Simulation summary

formula  case  theory  remark  stable charge across the gap of In0.5Ga0.5As [e]
an O vacancy near the interface of Al2O3 on cation-terminated In0.5Ga0.5As(001)  0.1 Å into the In0.5Ga0.5As from interface 1, the upper cation-terminated (001) face of In0.5Ga0.5As against Al2O3  r2SCAN  one site in one model; shallow levels aren't counted  0.00